First-principles data

crystal  space group  theory  remark  energy of mixing from BaCu3O4 and BaCd3O4 in the Cmmm structure [meV/atom]
BaCd2CuO4  Amm2  r²SCAN  doubtful: the cell and its end members may not have kept one structure  84.07
BaCdCu2O4  No. 65  MACE-MPA-0 (machine-learned potential)  doubtful: the cell and its end members may not have kept one structure  42.97